{"compound": "Nb4Ge2CN", "space_group": "P-3m1", "method": "DFT-r2SCAN", "Im ε_inter at ħω = 0.5 eV": 32, "Im ε_inter at ħω = 0.75 eV": 34, "Im ε_inter at ħω = 1 eV": 36, "Im ε_inter at ħω = 1.25 eV": 37, "Im ε_inter at ħω = 1.5 eV": 40, "Im ε_inter at ħω = 2 eV": 21}
{"compound": "PbSiF₆", "space_group": "R3̄m", "method": "DFT-r2SCAN", "formation energy [eV/atom]": -3.15}